Calculated properties

AFQMC on cohesion (against r2SCAN) run on Li2BaTe2 [#139] finished: AFQMC correction to E_coh = 0.05 eV per atom
AFQMC on cohesion (against r2SCAN) run on ordered InAs0.25P0.75 [#38] finished: AFQMC correction to E_coh = 0.12 eV per atom
AFQMC on cohesion (against r2SCAN+rVV10) run on K2CuAs [#63] finished: AFQMC correction to E_coh = -0.21 eV per atom
AFQMC on cohesion (against r2SCAN+rVV10) run on Al2SiTe [#115] finished: AFQMC correction to E_coh = -0.09 eV per atom
AFQMC on cohesion (against r2SCAN+rVV10) run on Li2SrBr4 [#12] finished: AFQMC correction to E_coh = 0.00 eV per atom
AFQMC on cohesion (against r2SCAN) run on Sr3Al2O6 [I4/mmm] finished: AFQMC correction to E_coh = -0.08 eV per atom
AFQMC on cohesion (against r2SCAN+rVV10) run on RbKS [#62] finished: AFQMC correction to E_coh = -0.09 eV per atom
AFQMC on cohesion (against r2SCAN) run on β-zinc pyrophosphate [#12] finished: AFQMC correction to E_coh = -0.02 eV per atom
AFQMC on cohesion (against r2SCAN) run on tetragonal cesium azide finished: AFQMC correction to E_coh = -0.02 eV per atom
AFQMC on cohesion (against r2SCAN) run on CuGaGeS4 [#82] finished: AFQMC correction to E_coh = 0.08 eV per atom
AFQMC on cohesion (against r2SCAN) run on gamma-lithium metaborate finished: AFQMC correction to E_coh = 0.00 eV per atom
AFQMC on cohesion (against r2SCAN+rVV10) run on CsLi2Sb [#225] finished: AFQMC correction to E_coh = 0.03 eV per atom
AFQMC on cohesion (against r2SCAN) run on CaAg2Te2 [#164] finished: AFQMC correction to E_coh = -0.08 eV per atom
AFQMC on cohesion (against r2SCAN) run on AgPtO2 [#10] finished: AFQMC correction to E_coh = -0.03 eV per atom
AFQMC on cohesion (against r2SCAN) run on Sr2HgP2 [#139] finished: AFQMC correction to E_coh = -0.06 eV per atom
AFQMC on cohesion (against r2SCAN) run on LiZnSb [F-43m] finished: AFQMC correction to E_coh = 0.08 eV per atom
AFQMC on cohesion (against r2SCAN) run on cubic cadmium fluoride finished: AFQMC correction to E_coh = -0.01 eV per atom
AFQMC on cohesion (against r2SCAN) run on AlSiO3 [P-31m] finished: AFQMC correction to E_coh = 0.02 eV per atom
AFQMC on cohesion (against r2SCAN) run on LiZnBO3 [#9] finished: AFQMC correction to E_coh = -0.02 eV per atom
AFQMC on cohesion (against r2SCAN) run on magnesium aluminate spinel [#227] finished: AFQMC correction to E_coh = 0.01 eV per atom
AFQMC on cohesion (against r2SCAN+rVV10) run on Na2SiP2 [#72] finished: AFQMC correction to E_coh = -0.05 eV per atom
AFQMC on cohesion (against r2SCAN) run on Rb3TlF6 [I4/mmm] finished: AFQMC correction to E_coh = -0.02 eV per atom
AFQMC on cohesion (against r2SCAN) run on Ca2NF (calcium nitride fluoride) [#166] finished: AFQMC correction to E_coh = -0.22 eV per atom
AFQMC on cohesion (against r2SCAN+rVV10) run on chalcopyrite MgSnAs2 [I-42d] finished: AFQMC correction to E_coh = -0.12 eV per atom